Computed values

formula  symmetry  system  theory  work function [eV]  observed
Ti-Sn compound Ti₂Sn₃  No. 64  (010) slab  DFT-r2SCAN  4.40  -
niobium molybdenum silicide (NbMo₄Si₃)  No. 140  (411) slab  DFT-r2SCAN  4.25  -
TiOF  P21/c  (011) surface  DFT-r2SCAN  3.86  -
gamma-brass (Cu₅Zn₈)  -  (100) slab  DFT-PBEsol  4.55  -
(21̄1̄3) Chevrel-phase Mo₃Se₄ surface  -  -  DFT-r2SCAN  5.37  -
iron cobalt silicide (Fe₂Co₃Si)  No. 164  (101̄3) slab  DFT-r2SCAN  4.72  -
Na-Au-In compound NaAu₄In₂  No. 139  (001) slab  DFT-r2SCAN  4.30  -
D023 ZrAl3  I4/mmm  (114) surface  DFT-r2SCAN  4.26  ZrAl3 (phase not stated): work function = 3.31 eV (1400 K, approximate)
tantalum telluride (Ta₂Te₃)  No. 12  (201̄) slab  rev-vdW-DF2  4.83  -
(100) La₂SbO₂ surface  No. 139  -  DFT-r2SCAN  2.20  -
Fe-Ni-Pt compound FeNiPt₂  No. 123  (101) slab  DFT-r2SCAN  4.79  -
Sc4TlS2  Cmcm  (130) surface  r²SCAN+rVV10  3.49  -
calcium rhodium silicide (Ca₂Rh₃Si₅)  No. 15  (010) slab  DFT-r2SCAN  3.94  -
ZrTa2C2  Immm  (103) surface  r²SCAN+rVV10  3.96  -
Zr2WSi2  P4/mbm  (111) surface  DFT-r2SCAN  4.19  -
zirconium nickel germanide (Zr₅NiGe₃)  No. 193  (0001) slab, spin-unpolarized  DFT-r2SCAN  3.32  -